Computed values

CuCo2O3(OH) in P21/m | r2SCAN+U | magnetic moment per atom 0.00 μB per atom
Co8Ge7B in No. 6 | r²SCAN | magnetic moment per atom 0.00 μB per atom
CoRb5Se4 in No. 36 | r2SCAN+rVV10 | magnetic moment per atom 0.00 μB per atom
AuZnF7 in No. 74 | r2SCAN+rVV10 | magnetic moment per atom 0.00 μB per atom
MoW2V2O14 in No. 59 | r2SCAN+rVV10 | magnetic moment per atom 0.00 μB per atom
Pt6La4CaNaAs6 in No. 148 | GGA-PBEsol | magnetic moment per atom 0.00 μB per atom
In8Ga3N11 in P21 | r²SCAN | magnetic moment per atom 0.00 μB per atom
AlFe6Te3 in No. 63 | r²SCAN | magnetic moment per atom 1.74 μB per atom
Co4MgY in No. 216 | r²SCAN | magnetic moment per atom 0.93 μB per atom
Au3AgPt2 in No. 63 | r2SCAN+rVV10 | magnetic moment per atom 0.00 μB per atom
NdBe2BN3H in P-62c | r²SCAN (remark: 4f moments left out) | magnetic moment per atom 0.00 μB per atom
Ac2SbTe in No. 123 | r2SCAN+rVV10 | magnetic moment per atom 0.00 μB per atom